Computed values

formula  case  functional  remark  result
SiH4 on Co/Si-terminated CoSi(100) with 3.4 preadsorbed CO per nm²  surface cell area 1.17 nm²  rev-vdW-DF2  it may split as it lands  net Bader charge of the adsorbate -0.12 e; Δφ on adsorption -0.19 eV; highest harmonic vibrational frequency of the adsorbate 2164 cm-1
PH3 adsorbed on Ge(110), with one H on each top Ge atom  coverage 0.74 per nm², intact  r2SCAN+rVV10  -  net Bader charge of the adsorbate 0.00 e; VL shift upon adsorption -0.10 eV
CH3OH adsorbed on Ir(211) already carrying 1.8 CH2CHCH2 adsorbates per square nanometre  surface cell area 1.09 nm²  rev-vdW-DF2  -  net Bader charge of the adsorbate 0.05 e; Δφ on adsorption -0.20 eV; highest harmonic vibrational frequency of the adsorbate 3241 cm-1
PH3 on the Cu(100) surface with a c(2×2) layer of Cl adatoms at fourfold hollow sites, 0.5 ML  molecular adsorption, coverage 0.99 nm⁻²  r2SCAN+rVV10  -  net Bader charge of the adsorbate 0.02 e; ΔΦ -0.18 eV
Cu(dmap)2 adsorbed on Al-terminated θ-CuAl2(001) precovered with 5.5 C2H5 per nm²  1.83 nm² cell, dmap: 1-dimethylamino-2-propoxide  rev-vdW-DF2  the surface itself rearranges; the layer rearranges into a higher form than its reference, and a lower one may exist; an adsorbed state may be short-lived; it may split as it lands  net Bader charge of the adsorbate -2.11 e; Δφ on adsorption -0.92 eV; highest harmonic vibrational frequency of the adsorbate 3108 cm-1
atomic N adsorbed on amorphous Si3N4 with 4.3 F and 4.3 NH per nm²  coverage 0.86 per nm²  r2SCAN+rVV10  one small patch, and a learned potential made the glass; the surface is metastable, as it has a lower form; a bond of the surface opens  net Bader charge of the adsorbate -1.37 e; VL shift upon adsorption 0.26 eV; magnitude of the net Hirshfeld spin moment on the adsorbate 0.30 μB
TiF2 adsorbed on Al-terminated γ-TiAl(110) precovered with 17.5 Al per nm²  1.37 nm² cell  rev-vdW-DF2  -  net Bader charge of the adsorbate -0.20 e; Δφ on adsorption 0.24 eV; highest harmonic vibrational frequency of the adsorbate 678 cm-1
CHF3 on the unpassivated, Ti-terminated (111) surface of TiN  molecular adsorption, coverage 1.08 nm⁻²  r2SCAN+rVV10  the slab's magnetism is unchecked; the slab's magnetism is probably much exaggerated  net Bader charge of the adsorbate -0.09 e; ΔΦ -0.29 eV; magnitude of the net Hirshfeld spin moment on the adsorbate 0.10 μB
Cu(cyclo[CCHCHCHCH])(P(CH3)3) adsorbed on Al/Cu-terminated η2-CuAl(001) (axes b < c < a)  -  rev-vdW-DF2  -  net Bader charge of the adsorbate -1.29 e; ΔΦ (after minus before adsorption) at one adsorbate per 1.48 nm² -0.67 eV; highest harmonic vibrational frequency of the adsorbate 3116 cm-1
Ni(CH2CHCH)Cp adsorbed on Al-terminated Ni2Al3(10-11)  -  rev-vdW-DF2  some starts fell apart, so it may be short-lived  net Bader charge of the adsorbate -3.19 e; ΔΦ (after minus before adsorption) at one adsorbate per 1.21 nm² 0.09 eV; highest harmonic vibrational frequency of the adsorbate 3132 cm-1
hexafluorobutadiene adsorbed on aminated monoclinic HfO2(001), with 3.8 bridging NH2 and 3.8 bridging OH per nm²  molecular adsorption, coverage 0.95 nm⁻²  r2SCAN+rVV10  the surface is metastable, as it has a lower form; at best metastable, as a reacted form is lower in r2SCAN+rVV10  net Bader charge of the adsorbate -0.04 e; VL shift upon adsorption -0.20 eV
WCl6 adsorbed on Si(111), with one H on each top Si atom  coverage 0.87 per nm², intact  r2SCAN+rVV10  the gap nearly closes, so it's sensitive to the cell and method  net Bader charge of the adsorbate -0.18 e; VL shift upon adsorption 0.63 eV
PH adsorbed on the (110) facet of tetragonal-phase MoSi2 terminated by molybdenum and silicon  -  rev-vdW-DF2  -  net Bader charge of the adsorbate -1.02 e; ΔΦ (after minus before adsorption) at one adsorbate per 1.25 nm² -0.15 eV; highest harmonic vibrational frequency of the adsorbate 2226 cm-1
CH4/α-Al2O3(1-102) (clean surface)  molecular adsorption, coverage 0.82 nm⁻²  r2SCAN+rVV10  -  net Bader charge of the adsorbate -0.01 e; VL shift upon adsorption -0.20 eV
Ru(cymene)(chd) adsorbed on Ru(10-15) precovered with 5.9 NH per nm²  1.69 nm² cell, chd: 1,3-cyclohexadiene, cymene: p-cymene  rev-vdW-DF2  the layer rearranges into a higher form than its reference, and a lower one may exist; an adsorbate's ring lies on the surface, and has nearly left its metal; an adsorbed state may be short-lived; the search may have missed a lower arrangement of the layer  net Bader charge of the adsorbate -0.81 e; Δφ on adsorption -0.33 eV; highest harmonic vibrational frequency of the adsorbate 3056 cm-1
CH3-precovered (6.5 nm⁻²), Si-terminated NbSi2(10-12) with adsorbed Si2Cl6  surface cell area 1.53 nm²  rev-vdW-DF2  the surface itself rearranges; may include a further rebuilding of the surface  net Bader charge of the adsorbate -0.01 e; Δφ on adsorption 0.00 eV; highest harmonic vibrational frequency of the adsorbate 589 cm-1